α-cristobalite SiO2(101) with 4.9 single silanols per nm², intact adsorbed VOCl3, coverage 0.61 per nm² by r2SCAN on r2SCAN+rVV10 geometries → ΔVL on adsorption with respect to the adsorbate-free substrate 0.17 eV
Si(100)-(2×1), with one OH and one H on each dimer, and every OH on the same side of the row, intact adsorbed HfBr4, coverage 0.85 per nm² by r2SCAN on r2SCAN+rVV10 geometries → ΔVL on adsorption with respect to the adsorbate-free substrate 0.89 eV